{"formula": "Rh3ScSi7", "sg": "R-3c, #167", "case": "Zn dopant on a Si site (ZnSi) (9-fold site), 1/28 substitution", "xc": "vdW-DF2", "density of states within about 0.4 eV of the Fermi level [states/eV per atom]": 0.155}
{"formula": "Ta5NbIn2", "sg": "I4/mmm", "xc": "GGA-PBEsol", "density of states within about 0.4 eV of the Fermi level [states/eV per atom]": 0.577, "shear modulus (Hill average) [GPa]": 78.30, "Young's modulus (Hill average) [GPa]": 203.1, "highest zone-centre vibration of the computed cell [cm⁻¹]": 227.9, "energy of mixing from Ta3In and Nb3In in the P4/mmm structure [meV/atom]": 5.836, "Poisson's ratio (Hill average)": 0.297}
{"formula": "Al2Cu2Pt3", "sg": "R3m, #160", "case": "Ag dopant on a Pt site (AgPt) (next to 3 Al, 3 Cu and 6 Pt), with 16.7% silver", "xc": "r²SCAN", "density of states within about 0.4 eV of the Fermi level [states/eV per atom]": 0.408}
{"formula": "Cu2Ni2RhTa", "sg": "Imm2, #44", "xc": "GGA-PBEsol", "density of states within about 0.4 eV of the Fermi level [states/eV per atom]": 0.741, "shear modulus (Hill average) [GPa]": 108.2, "Young's modulus (Hill average) [GPa]": 282.1, "highest zone-centre vibration of the computed cell [cm⁻¹]": 424.6, "energy of mixing from TaRhNi4 and TaRhCu4 in the F-43m structure [meV/atom]": 11.38, "Poisson's ratio (Hill average)": 0.304}
{"formula": "TaW", "sg": "P4/nmm, #129", "case": "Pb dopant on a Ta site (PbTa), 1/16 substitution", "xc": "GGA-PBEsol", "density of states within about 0.4 eV of the Fermi level [states/eV per atom]": 0.678}
{"formula": "Al4CaIr2Rh", "sg": "R-3m, #166", "case": "Ru dopant on an Ir site (RuIr), with 25% ruthenium", "xc": "HSE", "density of states within about 0.4 eV of the Fermi level [states/eV per atom]": 0.184}
{"formula": "B2CuRh5Sc2", "sg": "P4/mbm, #127", "xc": "r2SCAN+D3(BJ)-ATM", "density of states within about 0.4 eV of the Fermi level [states/eV per atom]": 0.465}
{"formula": "CaAuGa6", "sg": "P4/mmm", "xc": "DFT-LDA", "density of states within about 0.4 eV of the Fermi level [states/eV per atom]": 0.288}
{"formula": "Ba2Ti5O9", "sg": "P4/mmm", "case": "Sr substituting for Ba, 1 in 4", "xc": "r2SCAN+SOC", "density of states within about 0.4 eV of the Fermi level [states/eV per atom]": 0.332}
{"formula": "Rh7Co2", "sg": "P-31m", "case": "neutral Rh vacancy (next to 2 Co and 10 Rh), 27-atom cell", "xc": "HSEsol", "remark": "not the ground state; doubtful: the run may have ended in a false, metastable or unconverged electronic or spin state", "density of states within about 0.4 eV of the Fermi level [states/eV per atom]": 0.730, "spin polarisation near the Fermi level [%]": -17.92, "net spin moment of the cell [μB]": 29.88}
{"formula": "Cr2TaW", "sg": "Fm-3m, #225", "xc": "DFT-LDA", "density of states within about 0.4 eV of the Fermi level [states/eV per atom]": 0.620}
{"formula": "Al2CoCu2PtZr2", "sg": "P-4m2, #115", "xc": "vdW-DF3-opt2", "density of states within about 0.4 eV of the Fermi level [states/eV per atom]": 0.597}
{"formula": "Ir3Mo2Rh3", "sg": "P-6m2, #187", "case": "neutral Mo antisite on the Ir site (MoIr), supercell of 24 atoms", "xc": "r2SCAN+rVV10+SOC", "density of states within about 0.4 eV of the Fermi level [states/eV per atom]": 0.659}
{"formula": "AgBi2Pt", "sg": "P-3m1, #164", "xc": "r2SCAN+SOC", "density of states within about 0.4 eV of the Fermi level [states/eV per atom]": 0.387}
{"formula": "CuPt2Y", "sg": "P4/mmm, #123", "case": "Fe dopant on a Pt site (FePt), 1/16 substitution", "xc": "HSE", "remark": "doubtful: the cell isn't fully relaxed", "density of states within about 0.4 eV of the Fermi level [states/eV per atom]": 0.160, "spin polarisation near the Fermi level [%]": -6.23, "net spin moment of the cell [μB]": 2.213, "largest spin moment on one atom [μB]": 3.090}
{"formula": "Se4Ti5", "sg": "I4/m, #87", "xc": "optB88-vdW", "density of states within about 0.4 eV of the Fermi level [states/eV per atom]": 0.795}
{"formula": "GeP2Se3Y6", "sg": "P-1, #2", "case": "neutral Se vacancy defect (VSe) (site 2 of 2), supercell of 36 atoms", "xc": "BEEF-vdW", "density of states within about 0.4 eV of the Fermi level [states/eV per atom]": 0.321}
{"formula": "C2Hf3N5Nb4", "sg": "Cm, #8", "xc": "HSEsol", "density of states within about 0.4 eV of the Fermi level [states/eV per atom]": 0.263}
{"formula": "rock-salt scandium monosulphide", "sg": "Fm-3m, #225", "case": "W dopant on a Sc site (WSc), 1/16 substitution", "xc": "HSE", "density of states within about 0.4 eV of the Fermi level [states/eV per atom]": 0.382}
{"formula": "LaAu4ZnAl2", "sg": "R-3m", "case": "neutral Al vacancy, 32-atom cell", "xc": "r²SCAN", "density of states within about 0.4 eV of the Fermi level [states/eV per atom]": 0.370}
{"formula": "Pd5SiZn2", "sg": "Pbam, #55", "case": "Cu dopant on a Zn site (CuZn), 1/8 substitution", "xc": "r²SCAN", "density of states within about 0.4 eV of the Fermi level [states/eV per atom]": 0.269}
{"formula": "orthorhombic ruthenium diboride", "xc": "MS1", "density of states within about 0.4 eV of the Fermi level [states/eV per atom]": 0.219}
{"formula": "Co4Al3Ge", "sg": "Pmmm", "case": "neutral Co vacancy (next to 6 Al, 6 Co and 2 Ge), 32-atom cell", "xc": "HSEsol", "density of states within about 0.4 eV of the Fermi level [states/eV per atom]": 0.262, "spin polarisation near the Fermi level [%]": 10.26, "net spin moment of the cell [μB]": 10.08, "largest spin moment on one atom [μB]": 1.026}
{"formula": "B2Mo3", "sg": "P4/mbm, #127", "case": "Ga dopant on a Mo site (GaMo) (6-fold site), 1/18 substitution", "xc": "GGA-PBEsol", "density of states within about 0.4 eV of the Fermi level [states/eV per atom]": 0.496}
{"formula": "Co3La2NiSi4", "sg": "P-4m2, #115", "case": "neutral Co vacancy defect (VCo) (site 3 of 3), supercell of 30 atoms", "xc": "HSE", "density of states within about 0.4 eV of the Fermi level [states/eV per atom]": 0.379, "spin polarisation near the Fermi level [%]": 11.65, "net spin moment of the cell [μB]": 11.99, "largest spin moment on one atom [μB]": 1.641}
{"formula": "CuGaZr", "sg": "Pnma, #62", "case": "Fe dopant on a Cu site (FeCu), 1/8 substitution", "xc": "r2SCAN+rVV10", "density of states within about 0.4 eV of the Fermi level [states/eV per atom]": 0.602}
{"formula": "AuZn2Zr", "sg": "F-43m, #216", "case": "Cd dopant on a Zn site (CdZn) (next to 4 Au and 4 Zn), 1/16 substitution", "xc": "BEEF-vdW", "density of states within about 0.4 eV of the Fermi level [states/eV per atom]": 0.362}
{"formula": "BiSc4Se2", "sg": "P21/m, #11", "case": "Sb dopant on a Bi site (SbBi), 1/4 substitution", "xc": "GGA-PBEsol", "density of states within about 0.4 eV of the Fermi level [states/eV per atom]": 0.657}
{"formula": "Si5Sn", "sg": "Cmc21, #36", "case": "neutral Sn self-interstitial (Sn_i), supercell of 36 atoms", "xc": "r2SCAN+SOC", "density of states within about 0.4 eV of the Fermi level [states/eV per atom]": 0.169}
{"formula": "Hf3OZr", "sg": "Pm-3m, #221", "xc": "HSE", "density of states within about 0.4 eV of the Fermi level [states/eV per atom]": 0.522}
{"formula": "RuTe2Zr6", "sg": "P31m, #157", "case": "P dopant on a Te site (PTe), 1/6 substitution", "xc": "GGA-PBEsol", "density of states within about 0.4 eV of the Fermi level [states/eV per atom]": 0.800}
{"formula": "SbScSr", "sg": "P4/nmm, #129", "case": "neutral Sr self-interstitial (Sr_i), supercell of 24 atoms", "xc": "HSE", "density of states within about 0.4 eV of the Fermi level [states/eV per atom]": 0.597}